Simulation summary

1. Li₂Sc₂PaSe₆ (C2/m, monoclinic): r²SCAN shifted to the HSE06 gap n(589 nm, E ⊥ ab) 2.39, refractive index n_a at 589 nm 2.54, refractive index at 589 nm for light polarized along b 2.55
2. Sc₈CS₃ (R3̄m, rhombohedral): r²SCAN minimum Sc–C interatomic distance 2.29 Å, minimum Sc–S interatomic distance 2.50 Å
3. Cs2InPu3O12 (C2/m): r²SCAN+U In quadrupolar coupling constant C_Q (absolute value) 113 MHz, highest In NQR frequency 18.7 MHz
4. AlSnO(BO₃) (Pnma, orthorhombic): r²SCAN bulk modulus K 99 GPa